At the DD-PBE0 on HSE06 geometries level, an Al–Sc defect pair (Al_Hf–Sc_Hf) in HfZrO₄ [No. 7] (polar orthorhombic phase, Hf and Zr in alternate (001) planes, charge -1, spin 1/2, about C1 symmetry, nucleus: Sc with 7 O at 2.04 to 2.58 Å, part of the defect, 2.58 Å from the atom with the most spin) (remark: not checked against measurements; this charge is never the stable one) shows an e²qQ/h of ⁴⁵Sc of -19.8 MHz. According to DFT-PBEsol, aluminum diffusion along the Σ5 (210)[001] symmetric tilt grain boundary in fcc iridium (remark: the same calculation in r2SCAN missed its lab check) has an energy of the segregated solute minus that at its most stable site in bulk Ir of -0.47 eV.